Calculated properties

At the r²SCAN level, SrCuNpS3 in Cmcm shows a net magnetization of 0.67 μ_B/atom. At the r²SCAN+rVV10 level, CrSbS2 in Pc shows a net magnetization of 0.00 μ_B/atom. At the r²SCAN level, RaMnAm$_2$S$_5$ in I4/mcm, No. 140 shows a net magnetization of 1.89 μ_B/atom. According to r²SCAN, Hf$_2$Ti$_3$In in Pmc2$_1$, No. 26 has a net magnetization of 0.00 μ_B/atom.